compound, symmetry, functional, energy loss at the strongest EEL peak by time-dependent density functional theory [eV]
Co2Mn, #164, time-dependent LDA, 25.9